First-principles data

hexagonal In(10-10) slab [No. 194], film thickness 5.8 Å by DFT (PBEsol) => surface energy 0.39 J/m2; vs lab value: In (I4/mmm): mean surface energy 0.63 J/m² (generally measured just below melting point)
monoclinic CoNiGeSi(0 1 0) slab [No. 11], film thickness 6.5 Å by SevenNet-l3i5 (machine-learned potential) => surface energy 1.45 J/m2
SrPb [Cmcm], (010) surface, 6.2 Å film by r2SCAN meta-GGA (remark: doubtful: it includes the strain energy of another functional's geometry) => surface energy 0.36 J/m2
orthorhombic ordered Hf0.5Zr0.5O2(0 1 0) slab [No. 59], film thickness 7.1 Å by DFT (PBEsol) => surface energy 1.14 J/m2
orthorhombic TaW6(0 1 0) slab [No. 69], film thickness 11.2 Å by EAM (force field) => surface energy 2.47 J/m2
GeSc2Se2Te2 [Imm2], (100) surface, 8.6 Å film by r2SCAN meta-GGA (remark: doubtful: it includes the strain energy of another functional's geometry) => surface energy 0.27 J/m2
L12 MgAg3(1 1 1) slab, film thickness 4.7 Å by PET-OMat-S (machine-learned potential) => surface energy 0.74 J/m2
orthorhombic AlB2N3(1 0 0) slab [No. 44], film thickness 8.2 Å by PET-OMAD-S+D3(BJ) (machine-learned potential) => surface energy 2.25 J/m2
ilmenite-type MgTiO3(0001) slab, film thickness 4.6 Å by MACE-MPA-0 (machine-learned potential) (remark: doubtful) => surface energy 1.13 J/m2
rhombohedral ordered GaP0.5Sb0.5(11-20) slab [No. 160], film thickness 8.1 Å by DFT (PBE) (remark: doubtful: it includes the strain energy of another functional's geometry) => surface energy 0.40 J/m2
rutile VO2 [P42/mnm], (001) surface, 4.1 Å film by PET-OMat-S (machine-learned potential) => surface energy 1.67 J/m2
tetragonal ordered Hf0.5Ti0.5N(1 1 0) slab [No. 123], film thickness 6.6 Å by DFT (PBEsol) => surface energy 1.56 J/m2
tetragonal TiNbC2(1 1 0) slab [No. 123], film thickness 8.8 Å by DFT (PBEsol) => surface energy 1.67 J/m2
low cristobalite (SiO2), (0 0 1)-oriented surface, film thickness 5.3 Å by PBE+D3(BJ) (remark: doubtful: it includes the strain energy of another functional's geometry) => surface energy 2.08 J/m2; vs lab value: SiO2 (phase not stated): mean surface energy 0.287 J/m² (surface free energy in vacuo)
ilmenite NiTiO3(0001) slab [No. 148], film thickness 18.4 Å by DFT (PBEsol) (remark: doubtful: it includes the strain energy of another functional's geometry) => surface energy 1.43 J/m2
rhombohedral In3Al2NAs4(0 1 0) slab [No. 160], film thickness 8.1 Å by PBE+D4 (remark: doubtful: it includes the strain energy of another functional's geometry) => surface energy 0.64 J/m2